Calculations on a Ga atom (bonded to 4 O; 2.92 Å from the defect) at an O vacancy holding one H (charge -1; as H on metal; the missing O was bonded to 3 Ga; nearest metals Ga at 1.8 Å, Ga at 1.8 Å, Ga at 2.0 Å, Ga at 3.3 Å and Ga at 3.6 Å) in amorphous In-Ga mixed oxide with a molar In-to-Ga ratio of 1:5 with HSE06 on r2SCAN geometries (remark: such values missed their lab check; a learned potential made the glass; metals trap two of the electrons, and in HSE06 such forms are almost never as stable as charge +1) yield a nuclear quadrupole coupling constant C_Q of ⁷¹Ga of -26.6 MHz.